Calculated properties

Calculations on C2H8NNaO6P2 (P-1) with r2SCAN+rVV10 yield a conduction-band effective mass of 0.81 m_e.
Calculations on BaInNbO5 (C2/c) with DFT-r2SCAN yield a conduction-band effective mass of 0.63 m_e.